Simulation summary

Crystal & Symmetry & Case & Method & Remark & Result \\
\hline
C$_{3}$H$_{3}$BrN$_{2}$O$_{3}$ & P2$_{1}$/m & - & r2SCAN+D3(BJ) & - & G$_{VRH}$ 6.34 GPa; VRH-averaged elastic modulus E 16.14 GPa; Poisson's ratio ν$_{H}$ in the Hill approximation 0.273 \\
KNiCl3 & Pm-3m & on the lattice of KHgCl3 & SevenNet-l3i5 (machine-learned potential) & - & G$_{VRH}$ 7.22 GPa; VRH-averaged elastic modulus E 18.91 GPa; single-crystal elastic constant C11 20.35 GPa; single-crystal elastic constant C12 14.57 GPa; single-crystal elastic constant C44 13.11 GPa; Poisson's ratio ν$_{H}$ in the Hill approximation 0.309 \\
Pb$_{4}$Au$_{3}$Ba$_{2}$As & P-4m2 & - & r2SCAN & - & G$_{VRH}$ 11.24 GPa; VRH-averaged elastic modulus E 31.40 GPa; single-crystal elastic constant C11 60.59 GPa; single-crystal elastic constant C12 47.61 GPa; single-crystal elastic constant C13 42.75 GPa; single-crystal elastic constant C33 67.94 GPa \\
Ta2Co8NiGa & P3m1 & - & MACE-MPA-0 (machine-learned potential) & - & G$_{VRH}$ 64.38 GPa; VRH-averaged elastic modulus E 174.6 GPa; single-crystal elastic constant C11 304.2 GPa; single-crystal elastic constant C12 161.1 GPa; single-crystal elastic constant C13 145.0 GPa; single-crystal elastic constant C33 309.5 GPa \\
Ni$_{3}$Pt$_{2}$Co$_{2}$ & R-3m & - & EAM (force field) & - & G$_{VRH}$ 59.33 GPa; VRH-averaged elastic modulus E 160.6 GPa; single-crystal elastic constant C11 281.5 GPa; single-crystal elastic constant C12 147.7 GPa; single-crystal elastic constant C13 125.0 GPa; single-crystal elastic constant C33 286.5 GPa \\
Zr2GaB & R-3m & - & SevenNet-l3i5 (machine-learned potential) & - & G$_{VRH}$ 38.43 GPa; VRH-averaged elastic modulus E 102.8 GPa; single-crystal elastic constant C11 154.8 GPa; single-crystal elastic constant C12 67.56 GPa; single-crystal elastic constant C13 93.24 GPa; single-crystal elastic constant C33 135.6 GPa \\
Al$_{2}$Ga$_{3}$P$_{4}$Sb & R3m & - & PBEsol & - & G$_{VRH}$ 40.07 GPa; VRH-averaged elastic modulus E 101.8 GPa; single-crystal elastic constant C11 130.2 GPa; single-crystal elastic constant C12 48.00 GPa; single-crystal elastic constant C13 39.55 GPa; single-crystal elastic constant C33 151.9 GPa \\
Ni$_{2}$ZrGe & P6$_{3}$/mmc & - & SevenNet-0 (machine-learned potential) & - & G$_{VRH}$ 42.60 GPa; VRH-averaged elastic modulus E 116.8 GPa; single-crystal elastic constant C11 201.9 GPa; single-crystal elastic constant C12 130.2 GPa; single-crystal elastic constant C13 112.3 GPa; single-crystal elastic constant C33 252.0 GPa \\
La$_{2}$SrTe$_{2}$F$_{4}$ & I4/mmm & - & SevenNet-0+D3(BJ) (machine-learned potential) & - & G$_{VRH}$ 27.49 GPa; VRH-averaged elastic modulus E 71.68 GPa; single-crystal elastic constant C11 108.9 GPa; single-crystal elastic constant C12 50.87 GPa; single-crystal elastic constant C13 41.89 GPa; single-crystal elastic constant C33 74.05 GPa \\
TiGeO$_{4}$ & Cmmm & on the lattice of SnGeO4 & rigid-ion Morse (force field) & - & G$_{VRH}$ 110.7 GPa; VRH-averaged elastic modulus E 275.1 GPa; Poisson's ratio ν$_{H}$ in the Hill approximation 0.243; polycrystalline longitudinal elastic wave velocity v$_{l}$ 8.241 km s⁻¹; transverse acoustic velocity v$_{T}$ in polycrystalline form 4.801 km s⁻¹; θ$_{D}$^el 721.0 K \\
Cu$_{4}$CdCaO$_{6}$ & P2$_{1}$/m & - & r2SCAN & doubtful: the k-mesh, or the interpolation on it, may be too coarse & G$_{VRH}$ 34.28 GPa; VRH-averaged elastic modulus E 90.25 GPa \\
Ac$_{2}$S$_{2}$Te & P-3m1 & - & PET-OMat-S (machine-learned potential) & - & G$_{VRH}$ 19.71 GPa; VRH-averaged elastic modulus E 52.17 GPa; single-crystal elastic constant C11 75.76 GPa; single-crystal elastic constant C12 43.07 GPa; single-crystal elastic constant C13 37.65 GPa; single-crystal elastic constant C33 60.49 GPa \\
Ga$_{4}$InAg$_{2}$ & C2/m & - & PET-MAD-S 1.6 (machine-learned potential) & - & G$_{VRH}$ 5.96 GPa; VRH-averaged elastic modulus E 17.30 GPa; Poisson's ratio ν$_{H}$ in the Hill approximation 0.453; polycrystalline longitudinal elastic wave velocity v$_{l}$ 3.031 km s⁻¹; transverse acoustic velocity v$_{T}$ in polycrystalline form 0.893 km s⁻¹; θ$_{D}$^el 112.9 K \\
Ni2Cu4In7Sn & Pm & - & MACE-MPA-0 (machine-learned potential) & - & G$_{VRH}$ 20.24 GPa; VRH-averaged elastic modulus E 54.90 GPa; Poisson's ratio ν$_{H}$ in the Hill approximation 0.356; polycrystalline longitudinal elastic wave velocity v$_{l}$ 3.438 km s⁻¹; transverse acoustic velocity v$_{T}$ in polycrystalline form 1.626 km s⁻¹; θ$_{D}$^el 200.5 K \\
AgCs$_{5}$O$_{2}$Te & P4/mmm & - & MACE-MPA-0 (machine-learned potential) & - & G$_{VRH}$ 7.80 GPa; VRH-averaged elastic modulus E 20.52 GPa; single-crystal elastic constant C11 30.79 GPa; single-crystal elastic constant C12 11.64 GPa; single-crystal elastic constant C13 11.38 GPa; single-crystal elastic constant C33 37.23 GPa \\
NiPt$_{2}$Ru$_{3}$ & P3m1 & - & SevenNet-l3i5 (machine-learned potential) & - & G$_{VRH}$ 68.36 GPa; VRH-averaged elastic modulus E 189.0 GPa; single-crystal elastic constant C11 362.2 GPa; single-crystal elastic constant C12 229.5 GPa; single-crystal elastic constant C13 206.1 GPa; single-crystal elastic constant C33 402.9 GPa \\
IrKTe$_{2}$ & P-3m1 & - & GAM & - & G$_{VRH}$ 23.87 GPa; VRH-averaged elastic modulus E 59.92 GPa; single-crystal elastic constant C11 95.19 GPa; single-crystal elastic constant C12 29.80 GPa; single-crystal elastic constant C13 21.29 GPa \\
Au$_{2}$Ti$_{2}$C & R-3m & - & MACE-MPA-0 (machine-learned potential) & - & G$_{VRH}$ 40.89 GPa; VRH-averaged elastic modulus E 110.2 GPa; single-crystal elastic constant C11 190.5 GPa; single-crystal elastic constant C12 85.59 GPa; single-crystal elastic constant C13 90.69 GPa; single-crystal elastic constant C33 172.3 GPa \\
Nb2TaAl & P4/mmm & - & PET-OMat-S (machine-learned potential) & - & G$_{VRH}$ 60.47 GPa; VRH-averaged elastic modulus E 161.1 GPa; single-crystal elastic constant C11 217.5 GPa; single-crystal elastic constant C12 149.2 GPa; single-crystal elastic constant C13 114.1 GPa; single-crystal elastic constant C33 248.4 GPa \\
SnSr$_{3}$S & Pm-3m & - & PBEsol & - & G$_{VRH}$ 24.16 GPa; VRH-averaged elastic modulus E 58.92 GPa; single-crystal elastic constant C11 90.53 GPa; single-crystal elastic constant C12 7.21 GPa; single-crystal elastic constant C44 16.50 GPa; Poisson's ratio ν$_{H}$ in the Hill approximation 0.219 \\
AlCuNi$_{2}$ & P4/mmm & - & EAM (force field) & doubtful: it relaxed to a cell whose proportions differ from the given one's by over 8% & G$_{VRH}$ 31.80 GPa; VRH-averaged elastic modulus E 81.97 GPa; single-crystal elastic constant C11 88.14 GPa; single-crystal elastic constant C12 59.57 GPa; single-crystal elastic constant C13 51.69 GPa; single-crystal elastic constant C33 81.79 GPa \\
PdCo$_{2}$Ti$_{3}$Si$_{3}$ & Cm & - & PET-OMat-S (machine-learned potential) & - & G$_{VRH}$ 54.18 GPa; VRH-averaged elastic modulus E 143.8 GPa; Poisson's ratio ν$_{H}$ in the Hill approximation 0.327; polycrystalline longitudinal elastic wave velocity v$_{l}$ 6.135 km s⁻¹; transverse acoustic velocity v$_{T}$ in polycrystalline form 3.112 km s⁻¹; θ$_{D}$^el 421.9 K \\
NbTaC$_{2}$ & C2/m & C2/m order & PET-OMAD-S (machine-learned potential) & - & G$_{VRH}$ 146.6 GPa; VRH-averaged elastic modulus E 376.4 GPa; maximum zone-centre phonon frequency ω$_{max}$ of the modelled cell 688.0 1/cm; total energy with respect to the Cm-ordered phase 1.079 meV atom⁻¹; Poisson's ratio ν$_{H}$ in the Hill approximation 0.284; polycrystalline longitudinal elastic wave velocity v$_{l}$ 6.567 km s⁻¹ \\
Al$_{6}$AuAgTi$_{8}$ & I4/mmm & - & MACE-MPA-0 (machine-learned potential) & - & G$_{VRH}$ 64.18 GPa; VRH-averaged elastic modulus E 165.6 GPa; single-crystal elastic constant C11 179.6 GPa; single-crystal elastic constant C12 98.67 GPa; single-crystal elastic constant C13 110.6 GPa; single-crystal elastic constant C33 186.1 GPa \\
HfGeN$_{2}$O & I4mm & - & SevenNet-0+D3(BJ) (machine-learned potential) & - & G$_{VRH}$ 36.44 GPa; VRH-averaged elastic modulus E 100.7 GPa; single-crystal elastic constant C11 170.3 GPa; single-crystal elastic constant C12 136.7 GPa; single-crystal elastic constant C13 105.2 GPa; single-crystal elastic constant C33 249.3 GPa \\
Hf4GaS8 & F-43m & - & PET-OMat-S (machine-learned potential) & - & G$_{VRH}$ 21.54 GPa; VRH-averaged elastic modulus E 54.90 GPa; single-crystal elastic constant C11 66.95 GPa; single-crystal elastic constant C12 27.28 GPa; single-crystal elastic constant C44 22.77 GPa; Poisson's ratio ν$_{H}$ in the Hill approximation 0.274 \\
WMnPbO$_{6}$ & P312 & on the lattice of BaMnWO6 & r2SCAN & - & G$_{VRH}$ 36.84 GPa; VRH-averaged elastic modulus E 95.56 GPa; single-crystal elastic constant C11 193.0 GPa; single-crystal elastic constant C12 82.02 GPa; single-crystal elastic constant C13 32.52 GPa; single-crystal elastic constant C33 93.01 GPa \\
C$_{12}$H$_{4}$I$_{4}$Te$_{2}$S$_{4}$ & P-1 & - & rVV10 & - & G$_{VRH}$ 6.32 GPa; VRH-averaged elastic modulus E 16.65 GPa; Poisson's ratio ν$_{H}$ in the Hill approximation 0.317 \\
Li$_{2}$BrI & P4/mmm & - & LDA & - & G$_{VRH}$ 18.56 GPa; VRH-averaged elastic modulus E 45.80 GPa; single-crystal elastic constant C11 54.17 GPa; single-crystal elastic constant C12 15.62 GPa; single-crystal elastic constant C13 15.74 GPa \\
Ni$_{7}$Nb & Fm-3m & - & PET-OMat-S (machine-learned potential) & - & G$_{VRH}$ 79.69 GPa; VRH-averaged elastic modulus E 210.4 GPa; single-crystal elastic constant C11 257.3 GPa; single-crystal elastic constant C12 164.3 GPa; single-crystal elastic constant C44 114.3 GPa; Poisson's ratio ν$_{H}$ in the Hill approximation 0.320 \\
Al$_{5}$Mn$_{2}$Mg & I4/mmm & - & SevenNet-0 (machine-learned potential) & - & G$_{VRH}$ 24.82 GPa; VRH-averaged elastic modulus E 67.70 GPa; maximum zone-centre phonon frequency ω$_{max}$ of the modelled cell 304.9 1/cm; Poisson's ratio ν$_{H}$ in the Hill approximation 0.364; polycrystalline longitudinal elastic wave velocity v$_{l}$ 5.586 km s⁻¹; transverse acoustic velocity v$_{T}$ in polycrystalline form 2.584 km s⁻¹ \\
TiHfO$_{4}$ & Cmmm & - & r2SCAN & - & G$_{VRH}$ 115.8 GPa; VRH-averaged elastic modulus E 298.6 GPa; Poisson's ratio ν$_{H}$ in the Hill approximation 0.289; polycrystalline longitudinal elastic wave velocity v$_{l}$ 7.449 km s⁻¹; transverse acoustic velocity v$_{T}$ in polycrystalline form 4.056 km s⁻¹ \\